Ni<sub>6</sub>TlAlN<sub>2</sub> (P4/mmm), (001) in-plane biaxial strain of +1.5% by DFT-r2SCAN => volume 11 Å³ per atom